1. In3Ga3P4As2 [Pmm2, no. 25], neutral P-on-In antisite (next to 2 As and 2 P), 24-atom supercell, elemental reference states: r²SCAN+D3(BJ) energy of formation 2.41 eV
2. Ti-Sn compound Ti5Sn3 [P63/mcm, no. 193], Y substitutional on Sn, 1 of 12 replaced: hybrid DFT (HSE06) density of states N(E) averaged over approximately EF ± 0.4 eV 0.579 states/eV per atom
3. (11-20)-oriented CaAl2Si2-type BaMg2As2 surface [P-3m1, no. 164], 8.9 Å thin film: hybrid DFT (HSE06) ionization potential (IP) 4.41 eV
4. ScAlO3 perovskite [Pnma], (100) surface, 10.4 Å film: mBEEF (remark: doubtful: it includes the strain energy of another functional's geometry) surface energy per unit area 1.66 J/m2
5. Ru-Rh-Al compound RuRh5Al6 [Immm, no. 71], Ge substitutional on Al (next to 6 Rh and 2 Ru), 1 of 12 replaced: DFT (r2SCAN) (remark: doubtful) density of states N(E) averaged over approximately EF ± 0.4 eV 0.248 states/eV per atom
6. Sc-Al compound ScAl2 [P6/mmm, no. 191], (11-20) facet, 11.1 Å thin film: DFT (r2SCAN) work function 4.32 eV
7. ordered WSe0.5Te1.5 [Cm, no. 8], nanosheet, 4L: r²SCAN+rVV10 cleaving energy 0.40 J/m2
8. Fe-Pd-Al compound Fe2Pd8Al [C2/m, no. 12], (001) facet, 5.8 Å thin film: DFT (r2SCAN) density of states N(E) averaged over approximately EF ± 0.2 eV 0.624 states/eV per atom, DOS spin polarization near EF -43.07 %, maximum site-projected spin moment 3.617 μB
9. CaHfO3 [R-3], (11-20) surface, 5.5 Å film: DFT (LDA) (remark: doubtful: it includes the strain energy of another functional's geometry) surface energy per unit area 1.43 J/m2
10. Al7P6As [R3m, no. 160], neutral P-site vacancy (site 3 of 6), 56 atoms per supercell: TASK maximum site-projected spin moment 0.088 μB
11. IrRh2NiAl4 [R-3m], neutral Ni-on-Ir antisite, 32-atom cell, from the pure elements: r²SCAN-L (remark: doubtful: it includes the strain energy of another functional's geometry) energy of formation 0.76 eV
12. Ti3Co2Au3 [P-62m], (10-10) surface, 11.8 Å film: DFT (r2SCAN) work function 4.08 eV
13. ScCu4ZnAl2 [P4/mmm], neutral Cu-on-Sc antisite, 32-atom cell: DFT (r2SCAN) avg. 1NN radial relaxation around the defect (+ outward, − inward) -0.066 Å, maximum change in position of a host atom 0.102 Å
14. hafnium niobium cobalt silicide HfNbCoSi2 [C2/m, no. 12], (010) facet, 5.7 Å thin film: hybrid DFT (HSE06) (remark: doubtful: it includes the strain energy of another functional's geometry) surface energy per unit area 2.73 J/m2
15. Hf2Sn2S3Se5 [P3m1], neutral Hf vacancy (next to 6 Se), 36-atom cell: r²SCAN+D3(BJ) (remark: doubtful: the moment doesn't fit the electron count, so bands are partly filled on this k-mesh) cell spin magnetic moment 2.256 μB, maximum site-projected spin moment 0.301 μB
16. CsRbY2Se4 [P-6m2], (11-20) surface, 6.3 Å film: mBEEF calculated smallest direct gap 2.067 eV
17. (11-20)-oriented C40 tantalum disilicide surface, 7.9 Å thin film: hybrid DFT (HSE06) density of states N(E) averaged over approximately EF ± 0.2 eV 0.339 states/eV per atom
18. Ta-W-Al compound Ta2WAl [P4/mmm, no. 123], neutral Ta-on-W antisite, 32 atoms per supercell: DFT (r2SCAN) density of states N(E) averaged over approximately EF ± 0.4 eV 0.531 states/eV per atom
19. strontium gold indium germanide Sr3AuIn3Ge2 [P-62m, no. 189], (10-10) facet, 6.5 Å thin film: hybrid DFT (HSE06) density of states N(E) averaged over approximately EF ± 0.2 eV 0.741 states/eV per atom
20. Pt-Cu compound PtCu3 [Pm-3m, no. 221]: AM05 (remark: doubtful: the average over energy may be far from the value at the Fermi level itself, and can even change the other way) density of states N(E) averaged over approximately EF ± 0.4 eV 0.488 states/eV per atom
21. Ag-Cu-Zn compound AgCuZn2 [I-4m2, no. 119]: DFT-PBEsol (remark: without LO-TO splitting) highest phonon wavenumber at q = 0 (without LO–TO splitting) 196 1/cm
22. CdAs2 [I4122], Bi substituting for As, 6.25% Bi: mTASK calculated widest band gap in the vicinity of the Fermi level 0.870 eV, calculated energy gap between occupied and unoccupied states 0.870 eV [expt.: undoped CdAs2 (I4122): band gap 1.0 eV (298 K)]
23. Ta-Mo compound TaMo2 [I4/mmm, no. 139], neutral Ta-site vacancy, Ta-rich case, periodic cell with 27 atoms: DFT-PBEsol energy of formation 4.83 eV
24. Mn-Pt-Cu compound MnPtCu2 [I4/mmm, no. 139], (100) facet, 3.7 Å thin film: hybrid DFT (HSE06) net spin moment 1.28 μB per atom